* formation of Hacac* and Mo(acac)* from Mo(acac)2* and H* on Mo(110), Hacac: acetylacetone (enol), acac: acetylacetonate: optB88-vdW//rev-vdW-DF2 (remark: the same calculation in rev-vdW-DF2 missed its lab check; a lower path, on which other bonds change too, may exist; only an estimate, as no saddle converged) reaction barrier referenced to the separately adsorbed reactants 2.96 eV
* c-[C(CH(CH3)2)CHCHC(CH2)CHCH]* + O* → c-[C(C(CH3)2)CHCHC(CH2)CHCH]* + OH* on Ru(0001): optB88-vdW//rev-vdW-DF2 (remark: the same calculation in rev-vdW-DF2 missed its lab check) reaction barrier referenced to the separately adsorbed reactants 1.66 eV